Calculated properties

| Formula | System | Method | Remark | Lowest-energy charge state throughout the 4H-SiC gap [e] |
|---|---|---|---|---|
| C dangling bond (backed by three Si, a C adatom over a second-layer C) with added F near the interface of SiO2 on the polar faces of 4H-SiC | 0.4 Å into the amorphous SiO2 from interface 1, the Si face, (0001), of 4H-SiC against SiO2 | DFT-HSE06 | one site in one model; shallow levels aren't counted; a lower structure may be missing | 0.00 |